With PBEsol + non-self-consistent spin-orbit coupling on rescaled r2SCAN geometries, we obtain for a suspended (100)-oriented film, 0.77 nm in thickness, of Ir (Fm3̄m) (4 atomic layers, with 6.7 H atoms/nm² adsorbed in an ordered layer on the top face, 300 K, current along [011]) (remark: not checked against measurements) a ballistic-limit G/W of 14.9 G₀/nm, a Sharvin conductance per unit area of 1.50 ×10¹⁵ S/m², a ballistic G/A as a fraction of the bulk value of 0.774, a σ/σ_bulk (same constant τ) of 0.455 and a fraction of the adsorbate-free film's ballistic conductance along the same lattice direction of 0.804.
Calculations on a suspended (010)-oriented film, 0.67 nm in thickness, of NiSi (Pnma) (4 atomic layers, with 3.5 H atoms/nm² adsorbed in an ordered layer on the top face, 300 K, current along [100]) with r2SCAN (remark: not checked against measurements) yield a ballistic-limit G/W of 4.21 G₀/nm, a Sharvin conductance per unit area of 0.489 ×10¹⁵ S/m², a ballistic G/A as a fraction of the bulk value of 0.756, a σ/σ_bulk (same constant τ) of 0.467 and a fraction of the adsorbate-free film's ballistic conductance along the same lattice direction of 0.717.
With PBEsol on rescaled r2SCAN geometries, we obtain for a suspended (110)-oriented film, 0.23 nm in thickness, of MoSi₂ (I4/mmm) (1 atomic layer, 300 K, current along [1-10]) (remark: not checked against measurements) a ballistic conductance per unit width for a Fermi level shift of -0.2 eV of 4.45 G₀/nm, a ballistic conductance per unit width for a Fermi level shift of -0.1 eV of 4.81 G₀/nm, a ballistic conductance per unit width for a Fermi level shift of +0.1 eV of 5.48 G₀/nm and a ballistic conductance per unit width for a Fermi level shift of +0.2 eV of 5.40 G₀/nm.
With r2SCAN, we obtain for a suspended (100)-oriented film, 0.67 nm in thickness, of NbP (I4₁md) (4 atomic layers, 300 K, current along [010]) (remark: not checked against measurements) a ballistic-limit G/W of 4.09 G₀/nm, a Sharvin conductance per unit area of 0.473 ×10¹⁵ S/m², a ballistic G/A as a fraction of the bulk value of 7.84 and a σ/σ_bulk (same constant τ) of 4.57.
Calculations on a suspended (010)-oriented film, 0.18 nm in thickness, of Ni₂Si (Pnma) (1 atomic layer, 300 K, current along [001]) with RPBE on rescaled r2SCAN geometries (remark: not checked against measurements) yield a ballistic conductance per unit width for a Fermi level shift of -0.2 eV of 2.20 G₀/nm, a ballistic conductance per unit width for a Fermi level shift of -0.1 eV of 2.32 G₀/nm, a ballistic conductance per unit width for a Fermi level shift of +0.1 eV of 3.09 G₀/nm and a ballistic conductance per unit width for a Fermi level shift of +0.2 eV of 3.17 G₀/nm.
Calculations on a suspended (100)-oriented film, 1.1 nm in thickness, of Mo (Im3̄m) (7 atomic layers, with 10.1 H atoms/nm² adsorbed in an ordered layer on the top face, 300 K, current along [001]) with PBEsol on rescaled r2SCAN geometries (remark: not checked against measurements) yield a ballistic-limit G/W of 13.6 G₀/nm, a Sharvin conductance per unit area of 0.962 ×10¹⁵ S/m², a ballistic G/A as a fraction of the bulk value of 0.733 and a σ/σ_bulk (same constant τ) of 0.402.
With r2SCAN, we obtain for a suspended (110)-oriented film, 0.63 nm in thickness, of AlRu (Pm3̄m) (3 atomic layers, with 7.9 O atoms/nm² adsorbed in an ordered layer on the top face, 300 K, current along [001]) (remark: not checked against measurements; magnetic here, unlike the bulk, perhaps spuriously; functionals differ widely on its moments) a ballistic-limit G/W of 8.43 G₀/nm, a Sharvin conductance per unit area of 1.03 ×10¹⁵ S/m², a ballistic G/A as a fraction of the bulk value of 0.815, a σ/σ_bulk (same constant τ) of 0.627, a relative contribution of the majority spin channel to the total ballistic conductance of 38 % and a fraction of the adsorbate-free film's ballistic conductance along the same lattice direction of 1.01.
Calculations on a suspended (0001)-oriented film, 1.07 nm in thickness, of Ru (P6₃/mmc) (5 atomic layers, with 7.9 Cl atoms/nm² adsorbed in an ordered layer on the top face, 300 K, current along [1-100]) with r2SCAN (remark: not checked against measurements; the adsorbed atoms are so close that they probably repel and overlap) yield a ballistic-limit G/W of 19.9 G₀/nm, a Sharvin conductance per unit area of 1.45 ×10¹⁵ S/m², a ballistic G/A as a fraction of the bulk value of 1.03, a σ/σ_bulk (same constant τ) of 0.764 and a fraction of the adsorbate-free film's ballistic conductance along the same lattice direction of 0.834.
With RPBE on rescaled r2SCAN geometries, we obtain for a suspended (001)-oriented film, 1.17 nm in thickness, of Si₂W (I4/mmm) (9 atomic layers, both faces Si-terminated and cut 1.29 Å above the next W layer, 300 K, current along [110]) (remark: not checked against measurements) a ballistic-limit G/W of 6.15 G₀/nm, a Sharvin conductance per unit area of 0.403 ×10¹⁵ S/m², a ballistic G/A as a fraction of the bulk value of 3.03 and a σ/σ_bulk (same constant τ) of 1.80.
Calculations on a suspended (100)-oriented film, 0.72 nm in thickness, of AlNi (Pm3̄m) (5 atomic layers, both faces Al-terminated, with 6.1 F atoms/nm² adsorbed in an ordered layer on the top face, 300 K, current along [011]) with r2SCAN (remark: not checked against measurements) yield a ballistic-limit G/W of 7.49 G₀/nm, a Sharvin conductance per unit area of 0.811 ×10¹⁵ S/m², a ballistic G/A as a fraction of the bulk value of 0.789 and a σ/σ_bulk (same constant τ) of 0.857.
Calculations on a suspended (100)-oriented film, 0.72 nm in thickness, of Cu (Fm3̄m) (4 atomic layers, with 7.8 H atoms/nm² adsorbed in an ordered layer on the top face, 300 K, current along [011]) with RPBE on rescaled r2SCAN geometries (remark: not checked against measurements) yield a ballistic conductance per unit width for a Fermi level shift of -0.2 eV of 6.59 G₀/nm, a ballistic conductance per unit width for a Fermi level shift of -0.1 eV of 5.54 G₀/nm, a ballistic conductance per unit width for a Fermi level shift of +0.1 eV of 5.93 G₀/nm and a ballistic conductance per unit width for a Fermi level shift of +0.2 eV of 5.85 G₀/nm.
Calculations on a free-standing 0.67 nm thick (110) film of W (Im-3m) (3 atomic layers, with 7 F atoms/nm² adsorbed in an ordered layer on the top face, 300 K, current along [1-1-1]) with PBEsol + non-self-consistent spin-orbit coupling on rescaled r2SCAN geometries (remark: not checked against measurements) yield a ballistic-limit G/W of 8.14 G₀/nm, a Sharvin conductance per unit area of 0.942 ×10¹⁵ S/m², a ballistic G/A as a fraction of the bulk value of 1.08, a σ/σ_bulk (same constant τ) of 0.691 and a fraction of the adsorbate-free film's ballistic conductance along the same lattice direction of 0.689.
Calculations on a suspended (100)-oriented film, 0.8 nm in thickness, of Al₂Cu (I4/mcm) (8 atomic layers, both faces Al-terminated and cut 1.09 Å above the next Al layer, 300 K, current along [001]) with RPBE on rescaled r2SCAN geometries (remark: not checked against measurements) yield a ballistic-limit G/W of 8.36 G₀/nm, a Sharvin conductance per unit area of 0.794 ×10¹⁵ S/m², a ballistic G/A as a fraction of the bulk value of 0.703 and a σ/σ_bulk (same constant τ) of 0.743.
Calculations on a suspended (111)-oriented film, 0.76 nm in thickness, of CoSi (P2₁3) (12 atomic layers, unlike faces with the top one Co-terminated and cut 0.71 Å above the next Si layer, 300 K, current along [1-21]) with r2SCAN (remark: not checked against measurements; magnetic here, unlike the bulk, perhaps spuriously; functionals differ widely on its moments) yield a ballistic-limit G/W of 1.77 G₀/nm, a Sharvin conductance per unit area of 0.181 ×10¹⁵ S/m², a ballistic G/A as a fraction of the bulk value of 2.72, a σ/σ_bulk (same constant τ) of 3.61 and a relative contribution of the majority spin channel to the total ballistic conductance of 59 %.
With RPBE on rescaled r2SCAN geometries, we obtain for a free-standing 1.14 nm thick (100) film of Rh (Fm-3m) (6 atomic layers, with 6.9 H atoms/nm² adsorbed in an ordered layer on the top face, 300 K, current along [001]) (remark: not checked against measurements) a ballistic conductance per unit width for a Fermi level shift of -0.2 eV of 23.0 G₀/nm, a ballistic conductance per unit width for a Fermi level shift of -0.1 eV of 21.8 G₀/nm, a ballistic conductance per unit width for a Fermi level shift of +0.1 eV of 21.9 G₀/nm and a ballistic conductance per unit width for a Fermi level shift of +0.2 eV of 23.7 G₀/nm.
Calculations on a suspended (001)-oriented film, 1.77 nm in thickness, of AsNb (I4₁md) (12 atomic layers, unlike faces with the top one Nb-terminated, 300 K, current along the less conductive in-plane <100> axis) with PBEsol on rescaled r2SCAN geometries (remark: not checked against measurements) yield a ballistic conductance per unit width for a Fermi level shift of -0.2 eV of 9.54 G₀/nm, a ballistic conductance per unit width for a Fermi level shift of -0.1 eV of 8.80 G₀/nm, a ballistic conductance per unit width for a Fermi level shift of +0.1 eV of 6.00 G₀/nm and a ballistic conductance per unit width for a Fermi level shift of +0.2 eV of 4.86 G₀/nm.